| compound | space group | system | functional | result |
|---|---|---|---|---|
| tetragonal ordered Zn0.5Cd0.5S | P4/mmm, No. 123 | 1 + 1 superlattice | GGA-PBE | density of states within about 0.4 eV of the Fermi level 0.116 states/eV per atom |
| tetragonal Al2Co4TiW | P4/mmm, No. 123 | 1 + 1 superlattice | GGA-PBE | density of states within about 0.4 eV of the Fermi level 0.683 states/eV per atom; spin polarisation near the Fermi level 37.56 %; largest spin moment on one atom 0.942 μB |
| orthorhombic ordered PdGe0.5Si0.5 | Pmc2_1, No. 26 | - | WC | density of states within about 0.4 eV of the Fermi level 0.268 states/eV per atom |
| ZrTi2VSi2Ge2 | Pmmm | 2 + 2 superlattice | RPBE | density of states within about 0.4 eV of the Fermi level 0.673 states/eV per atom |